DFT results

| Compound | Symmetry | Case | measured | Method | Remark | Effective mass of electrons [m_0] |
|---|---|---|---|---|---|---|
| BaTiO3 (barium titanate) | C2221, No. 20 | ε_biax = +2.4% in the (001) plane | unstrained BaTiO3 (phase not stated): electron mass 10 m_e (smallest effective mass, slightly oxygen-deficient) | PBE | - | 0.74 |
| Cs2SnGeBr6 | P4/m, No. 83 | ε_biax = +0.8% in the (100) plane | - | PBE | doubtful: the gap is so narrow that the bands may be inverted | 0.09 |
| TiSi3O8 | C2/m | - | - | r2SCAN | doubtful | 2.54 |
| In5AlP5As | P3m1 | +1.6% uniaxial strain along [1-100] | - | r2SCAN | - | 0.08 |
| NaLiTa2O6 | R3, No. 146 | - | - | AM05 | - | 0.86 |
| HfGeSi4N8 | Pm, No. 6 | - | - | GFN1-xTB (tight binding) | doubtful | 6.88 |
| YScSi2O7 | C2, No. 5 | - | - | RPBE | - | 2.18 |
| Zn3GeO4 | R3m, No. 160 | ε_biax = -0.5% in the (0001) plane | - | rev-vdW-DF2 | doubtful: the gap is so narrow that the bands may be inverted | 0.16 |
| In4SeS3 | P1 | -1.5% biaxial strain in the (001) plane | - | r²SCAN+D3(BJ) | - | 0.30 |
| BaTeF6 | Fdd2, No. 43 | uniaxial [010] strain of +2%, laterally clamped | - | optB88-vdW | doubtful | 3.87 |
| BaGa2ZrO6 | P4/mmm, No. 123 | fixed BaAl2ZrO6 cell | - | PBE | - | 0.58 |
| RbO4Cl | F-43m, No. 216 | ε_biax = -1.2% in the (001) plane | - | PBE | - | 0.59 |
| Sc2YInO6 | R3 | +1% biaxial strain in the (0001) plane | - | r2SCAN | - | 0.53 |
| half-Heusler HfPtSn | - | fixed TiPtSn cell | - | LDA | - | 0.75 |
| SnGe3O8 | C2/m | on the lattice of SnSi3O8 | - | LDA | - | 0.34 |
| Mg2SnSiO6 | R3 | - | - | PBEsol | - | 0.35 |
| HfSiC2 | P3m1, No. 156 | - | - | revTPSS | doubtful | 0.63 |
| GaAl2N3 | C222 | - | - | r2SCAN | - | 0.30 |
| NaGeI3 | P21/m, No. 11 | - | - | PBEsol | doubtful: it relaxed to a cell whose proportions differ from the given one's by over 8% | 0.27 |
| InSc3N4 | P-6m2, No. 187 | - | - | PBE | - | 0.25 |
| HfZrO4 | Pmmn | +2.25% shear strain between [100] and [001] | - | vdW-DF2 | doubtful: the differences between the cells may be largely numerical noise or rounding | 0.99 |
| SnGe3SSe3 | Pm | +1.5% uniaxial strain along [001] | - | LDA | - | 0.23 |
| ScGaGeSiO7 | P1, No. 1 | ε_biax = -3% in the (001) plane | - | r²SCAN+D3(BJ)-ATM | - | 0.49 |
| cubic perovskite cesium calcium fluoride | Pm-3m, No. 221 | ε_biax = +2% in the (001) plane | - | LDA | - | 0.45 |